First-principles data

[r2SCAN meta-GGA] Pd5Al3 in Cmmm: near-Fermi-level density of states (DOS, window half-width ≈ 0.2 eV) = 0.333 states/eV per atom
[HLE17] ZrTiFe2Ir2Si2 in P-4m2: near-Fermi-level density of states (DOS, window half-width ≈ 0.2 eV) = 0.490 states/eV per atom
[r2SCAN meta-GGA] Ta5C3P2 in R-3m, uniaxial strain ε = -3% along [0001]: near-Fermi-level density of states (DOS, window half-width ≈ 0.2 eV) = 0.301 states/eV per atom, elastic strain energy = 12.73 meV per atom, applied uniaxial stress (σ > 0 for tension) = -10.37 GPa
[r2SCAN meta-GGA] Ta3VMoC5 in Cm: near-Fermi-level density of states (DOS, window half-width ≈ 0.2 eV) = 0.366 states/eV per atom